Simulation summary

Pb5C2Ge2Sn [R3m]
functional: DFT-r2SCAN
mean atomic volume: 25.7 A^3/atom

Ta2TiMoP4 [P3m1]
functional: DFT-PBEsol
remark: without LO-TO splitting
highest optical phonon frequency at Γ: 416 1/cm

YAuNiGe2 [I-4m2]
functional: DFT-r2SCAN
calculated band-gap energy: 0.00 eV

AlGa2PAs2 [P3m1], (0001) biaxial strain, ε = -0.75%
functional: PET-OMat-S (machine-learned potential)
E(ε) − E(0): 1.202 meV atom⁻¹
mean in-plane stress σ∥ (positive = tensile): -1.163 GPa

Ta2NbSe6H3 [Cm]
functional: r2SCAN+D3(BJ)
E_f: -0.87 eV/atom

MoRh [Cmmm]
functional: TM
density of states within about 0.4 eV of the Fermi energy: 0.631 states/eV per atom

D019 SnFe3 [P63/mmc], -0.5% uniaxial strain parallel to [1-100]
functional: DFT-PBEsol
remark: without LO-TO splitting
highest optical phonon frequency at Γ: 275 1/cm

AlHgRbF6 [P312]
functional: r2SCAN+rVV10
mean atomic volume: 17.1 A^3/atom

Zn4Hg2TeSSe4 [C2]
functional: DFT-PBEsol
longitudinal sound speed in the polycrystalline material: 3.723 km/s
transverse sound velocity vt of the polycrystalline aggregate: 1.868 km/s
elastic Debye temperature θD: 214.4 K

tetragonal CHN [I4mm], at 6 GPa
functional: HSE06+D3
remark: without LO-TO splitting
highest optical phonon frequency at Γ: 3172 1/cm

MgPtPd2 [P4/mmm], -2% biaxial strain in the (001) plane
functional: DFT-r2SCAN
density of states within about 0.2 eV of the Fermi energy: 0.940 states/eV per atom
⟨vF⟩: 3.960 10⁵ m/s
mean in-plane stress σ∥ (positive = tensile): -2.958 GPa

Pt3Nb [Pm-3m]
functional: DFT (LDA)
elastic modulus C44: 107.1 GPa
Poisson's ratio (Voigt–Reuss–Hill average): 0.352
longitudinal sound speed in the polycrystalline material: 4.742 km/s
transverse sound velocity vt of the polycrystalline aggregate: 2.266 km/s
elastic Debye temperature θD: 307.1 K